Computed values

| Crystal | System | Theory | WF [eV] |
|---|---|---|---|
| hexagonal magnesium diboride(10-11) | 10.6 Å thick film | HSEsol | 3.48 |